r²SCAN gives a neutral Na vacancy in NaAs (P212121) (site 4a at 0.15 0.34 0.79, Na-rich) a defect formation energy of 1.58 eV.
r²SCAN predicts that As2 Be1 Ge1(001) surface (I-42d) (terminated by half a plane of As, with BeGe beneath) has an outward displacement of the outermost As atoms relative to the slab centre of 0.06 Å.
r²SCAN gives a neutral oxygen vacancy in Al4 Ge1 O8 (C2/m) (under O-rich conditions, 4i site with fractional coordinates 0.17, 0, 0.22) a defect formation energy (no ionic relaxation) of 6.51 eV and a total magnetic moment change ΔM of 0.0 Bohr magnetons.
r²SCAN predicts that Ba1 Mo1 O4(101) surface (I41/amd) (O-terminated, with Mo, O and 2 O beneath) has a surface energy γ of 0.56 J/m2.
HSE06 gives Si on Hf's site next to Ti on Hf's site in HfO2 (Pca21) (remark: the host may rearrange around Si_Hf–Ti_Hf(+2)) an E_bind for (Si_Hf–Ti_Hf)^•• from Si_Hf^• + Ti_Hf^• (> 0 is attractive) of 0.47 eV.
r²SCAN with HSE06 band edges predicts that indium on the copper site in Cu1 In2 P1 S2 (I-4m2) (defect formation energy minimized over growth conditions) (remark: further charges may be stable) has a defect formation energy ΔH_D,q (q = +2, E_F = E_V) of -0.82 eV, a defect formation energy ΔH_D,q (q = +1, E_F = E_V) of 0.11 eV and a defect formation energy ΔH_D,q (q = 0, E_F = E_V) of 1.08 eV.
r²SCAN gives Ti4GeC3 MAX phase(0001) surface (Ge-terminated, with Ti beneath and, on the other side, Ti-terminated, with C beneath) an average surface energy of the two slab faces of 2.61 J/m2 and a directionally averaged mean tensile surface stress f of 1.9 N/m.
r²SCAN gives the (010) surface of ScHf2NiIr2Al3 (Amm2) (ending in ScNiAl over Al) a vacuum work function of 4.02 eV.
CCSD(T) embedded in RPA+ gives diffusion of interstitial argon in rutile GeO2 (charge state 0) (remark: this method missed its lab check) a diffusion barrier along [0 0 1] of 0.16 eV.
r²SCAN gives Cu2 La1 Si2 Y1(0001) surface (P-3m1) (terminated by half a plane of La, with CuSi beneath) an outward displacement of the outermost La atoms relative to the slab centre of -0.38 Å.
r²SCAN predicts that diffusion of interstitial tin in zincblende ZnSe (charge state 0) (remark: this method missed its lab check) has a ΔE_m for three-dimensional migration of 0.37 eV.
HSE06 predicts that a hydrogen interstitial in Ag3 Nb1 S2 Se2 (Cmm2) has a trap level E_t − E_v (0/1+) of 1.01 eV, a trap depth E_c − E_t (0/1+) of 1.27 eV, a trap level E_t − E_v (1−/0) of 1.61 eV and a trap depth E_c − E_t (1−/0) of 0.67 eV.
r²SCAN+rVV10 predicts that the (10-10) surface of Y3As2Te (P-3m1) (ending in Y (out of YAs) over As (out of YAs) and YTe) has a vacuum work function of 2.96 eV.
r²SCAN gives Ba1 In5 Rh2(011) surface (Immm) (terminated by half a plane of Ba, with In beneath) an outward displacement of the outermost Ba atoms relative to the slab centre of -0.28 Å.
r²SCAN+rVV10 gives As2 Cd2 Sr1(0001) surface (P-3m1) (Cd-terminated, with As beneath, from the bulk band edges) an ionization potential of 4.25 eV.
r²SCAN predicts that Ge2 Mn1 Ru1 Y1(001) surface (I-4m2) (Y-terminated, with Ge beneath) has a vacuum work function of 2.76 eV.